Calculations on an O atom (bonded to 2 In and 1 Zn; 3.37 Å from the defect) at an O vacancy holding one H (charge -1; as H on metal; the missing O was bonded to 3 In and 1 Zn; nearest metals In at 1.7 Å, In at 2.3 Å, In at 2.5 Å, In at 2.5 Å and Zn at 3.5 Å) in indium zinc oxide (amorphous, 1 In per 1 Zn) with HSE06 on r2SCAN geometries (remark: such values missed their lab check; a learned potential made the glass; it may ionize in a larger cell; metals trap two of the electrons, and in HSE06 such forms are almost never as stable as charge +1) yield a ¹⁷O NMR quadrupolar coupling parameter C_Q of 4.19 MHz.

Calculations on the etch step (*Ge)(*GeH)2GeF + HF(g) → (*Ge)(*GeH)GeF2 + *GeH2 (HF breaking the Ge-Ge chain bond) on Ge(110), with one H on each top Ge atom (1.36 nm² cell) with r2SCAN+rVV10 yield a change in outward dipole moment per cell from the initial surface to the transition state of -0.04 e Å, a charge q on the reacting F at the TS geometry by Hirshfeld partitioning of -0.14 e, a charge q on the reacting H at the TS geometry by Hirshfeld partitioning of 0.04 e and a μ$_{⊥}$(products adsorbed) − μ$_{⊥}$(initial surface) per cell, positive toward the vacuum of -0.06 e Å.

With ωB97M-V//ωB97X-D3(BJ), we obtain for the gas-phase ion-pair formation e⁻ + SiHFBr → SiHF⁺ + Br⁻ + e⁻ (remark: not checked against measurements) a minimum energy thermochemically required for the reaction at 0 K of 8.70 eV.

Calculations on the reaction Si-C + NH3 → Si-NH2 + H-C of one molecule with one Si-C bond in hydrogenated a-SiC containing 42 atom % H (Si$_{40}$C$_{44}$H$_{60}$ supercell) (at one 1.88 Å bond picked as typical, with the attacked Si bonded to 4 C, and the leaving C to 2 H and 2 Si at angles of 107°, 108° and 111° to the bond, at the transition state) with r2SCAN+rVV10 (remark: the glass is a bond-switching model) yield a net Bader charge of the silicon atom under attack of 2.72 e, a QTAIM charge of the leaving C atom of -1.12 e, a Bader charge q of the N from the incoming molecule of -1.43 e and a q$_{Bader}$(transferred H) of 0.49 e.

Calculations on the surface reaction AlH(CH$_{3}$)$_{2}$Br* + TiBr$_{3}$* → Ti(CH$_{3}$)Br$_{3}$* + AlH(CH$_{3}$)Br* on the Al-terminated γ-TiAl(110) surface with RPBE//rev-vdW-DF2 (remark: a bond is so stretched that an adsorbate may be little more than its pieces; may include the slab's own magnetism; the path may rise further; the barrier may be far too high, as the path may not begin at the reactant's lowest pose; only an estimate, as no saddle converged) yield a ΔE‡ from the separately adsorbed reactants of 0.74 eV.

With transition-state theory on HSE06-D3(BJ)//r2SCAN+rVV10, we obtain for tetrakis(ethylmethylamido)hafnium adsorbed on a full inhibitor layer of bis(dimethylamino)dimethylsilane (bound by SiMe2(NMe2)2 + H* → SiC4H12N* + C2H7N; 2.1 per nm²) on amorphous SiO$_{2}$ with 4.1 OH/nm² (1.45 nm² periodic slab, gas held at 10 Pa) (remark: not checked against measurements; one patch of a glass that a learned potential made; the slab has a lower form; with estimated vibrations) a log10 of the fractional coverage of physisorbed or chemisorbed intact molecules in equilibrium with the gas at 250 °C, not counting reactions of -9.2.

Calculations on an ordered monolayer of the phosphonic acid C12H11O3P (R-PO(OH)2 → RPO3H* + ½ H2, R = biphenyl-4-yl) on bare Cu(100) substrate (molecules packed at 3.94 per nm², 2 to a cell) with rev-vdW-DF2 (remark: this kind of calculation missed its lab check) yield a monolayer thickness (top atom of the uncoated surface to top atom of the molecules, excluding H) of 10.9 Å.

Calculations on Na substituting for Ru in amorphous Ru$_{50}$Ta$_{50}$ (averaged over sites) with r2SCAN (remark: not checked against measurements; a learned potential made the glass; only 2 sites gave a value) yield a ΔE$_{sub}$, reference: bulk Na, bulk Ru of 3.22 eV.

Calculations on the surface dissociation step COH* + * → CO* + H* on Al/Ir-terminated IrAl(110) with RPBE//rev-vdW-DF2 (remark: not checked against measurements) yield a ΔE$_{rxn}$ (species adsorbed separately) of -1.59 eV.

Calculations on an In atom (neighbours O at 2.09, 2.14, 2.15 and 2.23 Å; nearest metal In at 3.17 Å; 1.87 Å from the defect) with the most spin in its sphere at an O vacancy (charge +1; the missing O was bonded to 3 In; nearest metals In at 1.9 Å, In at 2.0 Å, In at 2.9 Å, In at 3.6 Å and In at 3.7 Å) in In$_{2}$O$_{3}$ with an amorphous structure with r2SCAN (remark: a learned potential made the glass; it may ionize in a larger cell; this form is never the stable one in HSE06) yield a local s spin magnetization inside the PAW sphere of 0.074 electrons, a n$_{p}$↑ − n$_{p}$↓ within the atomic PAW sphere of 0.048 electrons and a d spin density integrated over the atom's PAW sphere of 0.006 electrons.

With r2SCAN, we obtain for an O atom (bonded to 1 In and 2 Ga; 3.74 Å from the defect) at interstitial H (charge +1; as a hydroxyl; nearest metals Ga at 2.4 Å, Zn at 2.5 Å, Ga at 3.1 Å, In at 3.2 Å and Zn at 3.7 Å) in amorphous In-Ga-Zn oxide (In:Ga:Zn = 3:2:1) (remark: not checked against measurements; a learned potential made the glass; without the cell's charged background, about 0.2 eV higher per unit of positive charge; with the core hole its sign may differ) an initial-state ΔBE(O 1s) vs. the O mean in the defect-free film of 0.30 eV and an initial-state oxygen 1s core-electron binding energy minus that of the same atom without the defect of 0.31 eV.

With ωB97M-V//ωB97X-D3(BJ), we obtain for the gas-phase dissociation Zr(tBu)Cl3⁻ → ZrCl3 + tBu⁻ (remark: not checked against measurements) a dissociation energy at 0 K of 3.98 eV.

Calculations on Si substituting for Sc at the Σ3 (112)[1-10] symmetric tilt grain boundary in L12 Al3Sc (solute coverage of 0.61 nm⁻²) with PBEsol (remark: not checked against measurements) yield a segregation energy at the most favourable site relative to the corresponding bulk Al$_{3}$Sc site, negative if bound of -2.01 eV.

Calculations on LiZnGe in P$\bar{6}$m2 (structure optimized with r2SCAN) with HSE06 + Boltzmann transport with a constant mean free path (remark: the same calculation in r2SCAN missed its lab check; so anisotropic that a polycrystal's value can lie far from the mean) yield a 1/(e·abs(mean R$_{H}$)) at 295 K of 0.720 ×10²² cm⁻³ and a Hall mobility at 295 K normalized to a 1 nm mean free path of 3.42 cm2/V·s.

With HSE06 on r2SCAN geometries, we obtain for an O atom (bonded to 3 Zn; to 1 Ga and 2 Zn without the defect; 2.63 Å from the defect) at an O vacancy (charge 0; the missing O was bonded to 2 Ga and 2 Zn; nearest metals Ga at 1.6 Å, Ga at 1.7 Å, Zn at 2.6 Å, Zn at 2.8 Å and Zn at 3.3 Å) in amorphous Ga-Zn oxide (Ga:Zn = 1:2) (remark: such values missed their lab check; a learned potential made the glass; includes a lasting rearrangement of the glass) a ¹⁷O NMR quadrupolar coupling parameter C_Q of 5.38 MHz.

Calculations on the etch step I2(g) → I (on its neighbour I) + I (on the site's own Ge), with the surface's Ge-I parted, which frees I2 (the first reaction of I2 near the Ge-Si back bond of (*Si)GeI3) on H-terminated Si(111) with one H per top-layer Si atom (A = 1.15 nm² per surface cell) with HSE06-D3(BJ)//r2SCAN+rVV10 (remark: not checked against measurements) yield an E$_{ads}$ before reaction (negative = bound) of -0.75 eV and an energy change from the separated reactants to the product of -0.72 eV.

With r2SCAN+rVV10//rev-vdW-DF2, we obtain for Si-terminated CoSi$_{2}$(111) with an adlayer of CH$_{3}$ (lateral cell area: 1.12 nm²) (remark: not checked against measurements; the surface itself rearranges; at best metastable in rev-vdW-DF2; a forced packing, past saturation; the thin slab's top layer has slid) an adsorption energy per adsorbate averaged over the adlayer, 11.7 per square nanometre, negative if bound of -1.60 eV.

Calculations on the reaction Hf(NMe2)4 → Hf(NMe2)3* + NMe2* (Hf(NMe2)4 = tetrakis(dimethylamido)hafnium) at a full inhibitor layer of pyridine (bound by pyridine → C5H4N* + ½ H2; 4.6 per nm²) on clean molybdenum (110) surface (1.54 nm² periodic slab, gas held at 10 Pa) with transition-state theory on optB88-vdW//r2SCAN+rVV10 (remark: not checked against measurements; a higher saddle may lie on the way; with estimated vibrations) yield a log10(r$_{net}$ / s⁻¹) per site at 150 °C, competing reactions neglected of -42.4, a log10(r$_{net}$ / s⁻¹) per site at 250 °C, competing reactions neglected of -35.5 and a log10(r$_{net}$ / s⁻¹) per site at 350 °C, competing reactions neglected of -30.8.

Calculations on interstitial O near the interface of amorphous SiO2 on amorphous InGaZnO4 (6.2 Å into the amorphous InGaZnO4 from interface 2, bonded to 1 In + 1 O + 1 Zn at charge +2, bonded to 2 Ga + 1 In + 1 Zn at charge -2, Fermi level at the VBM of amorphous InGaZnO4, against O2 molecules) with HISS (remark: one site in one model; includes a wider rearrangement of the stack; not converged with the cell's size; its depth differs with its charge; not checked against measurements) yield a defect formation energy in charge state -2 of 6.16 eV.

With rev-vdW-DF2//r2SCAN+rVV10, we obtain for the reaction [C2H3O2]* + MoCl5 → Cl* + [C2H3O2]MoCl4* at a full inhibitor layer of acetic acid (bound by AcOH + OH* → C2H3O2* + H2O; 4.1 per nm²), less one molecule per cell, on amorphous TiO2 with 4.1 OH per nm² (1.46 nm² cell) (remark: not checked against measurements; one patch of a glass that a learned potential made; other bonds change too) a ΔE, separated reactants → adsorbed products of -0.51 eV.

Calculations on a H–vacancy defect pair (H$_{i}$–V$_{O}$) in wurtzite zinc monoxide (net magnetization 1 μB (q = +2), 0 μB (q = +1), metastable geometry for q = +1) with HSE06 + one-dimensional multiphonon theory (remark: one charge is never the lowest (negative U); the pair isn't bound at some charges; other routes probably dominate; such values missed their lab check badly, and real capture can be far faster) yield a direct multiphonon hole capture cross-section at 300 K, charge state +1 of 2.4e-20 cm², a direct multiphonon hole capture cross-section at 150 K, charge state +1 of 3.5e-21 cm², a direct multiphonon hole capture cross-section at 450 K, charge state +1 of 5.4e-20 cm², a hole capture coefficient C$_{p}$ at 300 K by direct multiphonon capture, initial charge state +1 of 2.1e-13 cm³/s and an E$_{a}$(σ$_{p}$) near 300 K, q = +1 before capture of 0.06 eV.

Calculations on the reaction Si-O + H2 → Si-H + H-O of one molecule with one Si-O bond in SiOCN (amorphous, 11 at% H, model formula Si$_{40}$O$_{40}$N$_{18}$C$_{10}$H$_{14}$) (at one 1.68 Å bond picked for a low transition state, with the attacked Si bonded to 2 O, 1 N and 1 C, and the leaving O to 2 Si at an angle of 153° to the bond) with PBE0-D3(BJ) on r2SCAN+rVV10 geometries (remark: the same calculation in r2SCAN+rVV10 missed its lab check on reaction energies; the glass is a bond-switching model) yield a reaction energy relative to the gas-phase molecule and the pristine glass (negative = exothermic) of 0.23 eV.

Calculations on HCOOH* → HCOO* + H* on ethylbenzene-precovered Ru(0001) (1.3 molecules/nm²) (1.59 nm² cell, PhEt: ethylbenzene) with harmonic transition-state theory on r2SCAN+rVV10//rev-vdW-DF2 (remark: the same calculation in rev-vdW-DF2 missed its lab check on clean surfaces' barriers) yield a log10(k$_{1}$/s⁻¹), forward step, T = 200 °C of 12.2, a log10(k$_{1}$/s⁻¹), forward step, T = 300 °C of 12.4, a log10(k$_{1}$/s⁻¹), forward step, T = 400 °C of 12.5 and a log10 of the reverse reaction rate per site in s⁻¹ at unit coverages and 300 °C of 0.1.

Calculations on a two-atom system of uncharged B and W in free space (lowest-lying state found, measured from the free-atom dissociation limit) with scalar-relativistic ωB97M-V (remark: not checked against measurements; lacks spin-orbit coupling, which matters here) yield an interaction energy ΔE$_{int}$ at 1.3 Å of 6.352 eV, an interaction energy ΔE$_{int}$ at 1.4 Å of 2.342 eV, an interaction energy ΔE$_{int}$ at 1.5 Å of -0.016 eV, an interaction energy ΔE$_{int}$ at 1.6 Å of -1.136 eV and an interaction energy ΔE$_{int}$ at 1.8 Å of -2.266 eV.